According to transition-state theory on r2SCAN+rVV10, the reaction O-Co(C5H5)* + H2O → O-Co(OH)* + CpH (co-reactant's ligand exchange; following O-H* + CoCp2 → O-Co(C5H5)* + CpH; the grafted Co is bonded to one O and two OH of the surface) on hydroxylated α-Al2O3(0001), with 15.3 bridging OH per nm² (1.37 nm² cell) (remark: this method missed its lab check on barriers; a higher saddle may lie on the way; the products lie above the transition state; the reference surface isn't in its lowest form; the reference surface relaxed to a lower form; the surface rearranged as it relaxed) has a log10 of the rate constant of crossing the barrier in s⁻¹ (from the adsorbed state, 300 °C) of 2.8 and a log10 of the rate constant of crossing the barrier in s⁻¹ (from the adsorbed state, 400 °C) of 4.2.

At the transition-state theory on RPBE//r2SCAN+rVV10 level, the reaction SiH3* → SiH2* + H* (decomposition of an adsorbed fragment; the group's H moves to a surface Ga atom that is three or more bonds from its site, and its Si atom bonds to a surface N atom that is two bonds from its site) at two bonded surface atoms (Ga-H and N-SiH3) on otherwise clean GaN(10-10) (1.32 nm² cell) (remark: r2SCAN+rVV10 missed its lab check on barriers) shows a log10 of the rate constant of crossing the barrier in s⁻¹ (700 °C) of 6.6, a log10 of the rate constant of crossing the barrier in s⁻¹ (900 °C) of 7.6 and a log10 of the rate constant of crossing the barrier in s⁻¹ (1100 °C) of 8.3.

At the transition-state theory on rev-vdW-DF2//r2SCAN+rVV10 level, the reaction WCl4* → WCl3* + Cl* (further dissociation; following WCl5 → WCl4* + Cl*; the grafted W is bonded to four Co of the surface) on bare Co(0001) (0.84 nm² cell) (remark: not checked against measurements) shows a log10 of the rate constant of crossing the barrier in s⁻¹ (100 °C) of 10.0, a log10 of the rate constant of crossing the barrier in s⁻¹ (200 °C) of 10.6, a log10 of the rate constant of crossing the barrier in s⁻¹ (300 °C) of 11.0 and a log10 of the rate constant of crossing the barrier in s⁻¹ (400 °C) of 11.3.

At the transition-state theory on HSE06-D3(BJ)//r2SCAN+rVV10 with a CCSD(T) cluster correction level, the reaction O-SiMe2Cl* + H2O → O-SiMe2(OH)* + HCl (co-reactant's ligand exchange; following O-H* + SiMe2Cl2 → O-SiMe2Cl* + HCl; the grafted Si is bonded to one O of the surface) on OH-covered a-SiO2 with 4.1 OH sites per nm² (1.45 nm² cell) (remark: r2SCAN+rVV10 missed its lab check on barriers; one patch of a glass that a learned potential made) shows a log10 of the rate constant of crossing the barrier in s⁻¹ (from the adsorbed state, 300 °C) of 0.5 and a log10 of the rate constant of crossing the barrier in s⁻¹ (from the adsorbed state, 400 °C) of 1.8.

According to transition-state theory on HSE06-D3(BJ)//r2SCAN+rVV10, the reaction SiH(NMe2)3 → SiH(NMe2)2* + NMe2* (dissociative adsorption) on bare silicon (100) surface with p(2×2) buckled dimers (1.18 nm² cell) (remark: r2SCAN+rVV10 missed its lab check on barriers) has a log10 of the rate constant of crossing the barrier in s⁻¹ (from the adsorbed state, 100 °C) of 5.5, a log10 of the rate constant of crossing the barrier in s⁻¹ (from the adsorbed state, 200 °C) of 7.1, a log10 of the rate constant of crossing the barrier in s⁻¹ (from the adsorbed state, 300 °C) of 8.1 and a log10 of the rate constant of crossing the barrier in s⁻¹ (from the adsorbed state, 400 °C) of 8.9.

At the transition-state theory on RPBE//r2SCAN+rVV10 level, the etch step *TaCl2 + *Cl → TaCl3(g) (the Ta is an adatom, and takes Cl from the terrace) on Ta(110) with 0.8 Cl per nm² on its terrace (1.23 nm² cell) (remark: not checked against measurements; a higher saddle may lie on the way; the products lie above the transition state; the saddle may be that of another motion) shows a log10 of the rate constant of crossing the barrier in s⁻¹ (25 °C) of 1.0, a log10 of the rate constant of crossing the barrier in s⁻¹ (250 °C) of 6.0 and a log10 of the rate constant of crossing the barrier in s⁻¹ (600 °C) of 8.7.

According to transition-state theory on rev-vdW-DF2//r2SCAN+rVV10, the reaction Bi (second layer) + Si (top layer) → Bi (top layer) + Si (second layer) (direct exchange between the top two layers; the two bonded atoms swap places directly, with no adatom or vacancy to help) on clean silicon (001) surface with a 2×1 reconstruction (2.36 nm² cell) (remark: not checked against measurements) has a log10 of the rate constant of crossing the barrier in s⁻¹ (from an intermediate, 400 °C) of 9.0, a log10 of the rate constant of crossing the barrier in s⁻¹ (from an intermediate, 600 °C) of 10.0, a log10 of the rate constant of crossing the barrier in s⁻¹ (from an intermediate, 800 °C) of 10.6 and a log10 of the rate constant of crossing the barrier in s⁻¹ (from an intermediate, 1000 °C) of 11.0.

At the transition-state theory on rev-vdW-DF2//r2SCAN+rVV10 level, the ligand transfer F* + AlH(CH3)2 → H* + AlF(CH3)2, which hands H to a top Hf atom (originally bonded to 6 F) on HfF4(100) (1.52 nm² cell) (remark: r2SCAN+rVV10 missed its lab check on barriers; a higher saddle may lie on the way; a lower path may exist; the products lie above the transition state) shows a log10 of the rate constant of crossing the barrier in s⁻¹ (from the adsorbed state, 150 °C) of 6.2, a log10 of the rate constant of crossing the barrier in s⁻¹ (from the adsorbed state, 250 °C) of 7.4 and a log10 of the rate constant of crossing the barrier in s⁻¹ (from the adsorbed state, 350 °C) of 8.2.